First-principles data

orthorhombic ordered BaSe0.25Te0.75 in Cmmm / DFT-r2SCAN / frequency of the lowest Γ-point optical mode (negative values denote imaginary frequencies) 44.76 cm-1 / mean electronic dielectric constant ε∞ 5.198 / static refractive index n(0) averaged over directions 2.280
trigonal ordered Sc1.5Ga0.5YN3 in P3m1, with the lattice vectors of Sc3In2GaN6 / r2SCAN+D3(BJ) / frequency of the lowest Γ-point optical mode (negative values denote imaginary frequencies) 56.85 cm-1 / mean electronic dielectric constant ε∞ 6.093 / static refractive index n(0) averaged over directions 2.468 / optical anisotropy Δn (ne − no) -0.007
ilmenite zinc metastannate, uniaxial strain ε = +3.6% along [0001] / rigid-ion Morse (force field) / frequency of the lowest Γ-point optical mode (negative values denote imaginary frequencies) 113.2 cm-1
monoclinic strontium metatantalate (SrTa2O6) in C2/m / DFT-r2SCAN / frequency of the lowest Γ-point optical mode (negative values denote imaginary frequencies) 106.0 cm-1 / κl,avg (300 K) 7.237 W/(m·K) / orientation-averaged phonon thermal conductivity at 300 K for isotopically pure material 7.247 W/(m·K)